{"formula": "Sr2ZnTeO6", "sg": "C2/m", "case": "(31-1) surface", "xc": "r²SCAN", "surface formation energy [J m⁻²]": 1.15}
{"formula": "hexagonal perovskite Ba5Nb4O15(0001) surface", "xc": "r²SCAN", "surface formation energy [J m⁻²]": 0.66}
{"formula": "L11 PtCu(01-12) surface", "sg": "R-3m", "xc": "r²SCAN", "surface formation energy [J m⁻²]": 1.71}
{"formula": "GaAlAsP(11-20) surface", "sg": "R3m", "xc": "r2SCAN+rVV10", "surface formation energy [J m⁻²]": 0.99}
{"formula": "WC-type ruthenium monoboride(30-31) surface", "xc": "r²SCAN", "surface formation energy [J m⁻²]": 3.11}
{"formula": "Na2BaGeO4", "sg": "I-42m", "case": "(101) surface", "xc": "r²SCAN", "remark": "may be polar", "surface formation energy [J m⁻²]": 1.60}
{"formula": "Sc4NiGe8(102) surface", "sg": "Pmm2", "case": "no spin", "xc": "r²SCAN", "surface formation energy [J m⁻²]": 1.15}
{"formula": "Fe6AlGe", "sg": "R-3m", "case": "(01-12) surface", "xc": "r²SCAN", "surface formation energy [J m⁻²]": 2.12}
{"formula": "ordered ZnSe0.9375S0.0625(021) surface", "sg": "Cm", "xc": "r²SCAN", "surface formation energy [J m⁻²]": 0.39}
{"formula": "Y2Ir3Si5", "sg": "Ibam", "case": "(011) surface", "xc": "r²SCAN", "surface formation energy [J m⁻²]": 1.71}
{"formula": "FeCo2B(122) surface", "sg": "Pnma", "xc": "r²SCAN", "surface formation energy [J m⁻²]": 2.75}
{"formula": "Zr2Al3", "sg": "Fdd2", "case": "(011) surface", "xc": "r2SCAN+rVV10", "surface formation energy [J m⁻²]": 2.18}
{"formula": "WNi", "sg": "P21/m", "case": "(10-1) surface, no spin", "xc": "r²SCAN", "surface formation energy [J m⁻²]": 2.98}
{"formula": "monoclinic silver(II) oxide(011) surface", "xc": "r²SCAN", "surface formation energy [J m⁻²]": 0.97}
{"formula": "SrWN3(110) surface", "sg": "C2/m", "xc": "r²SCAN", "surface formation energy [J m⁻²]": 0.97}
{"formula": "Ti5VRh6", "sg": "Immm", "case": "(112) surface", "xc": "LDA", "surface formation energy [J m⁻²]": 2.68}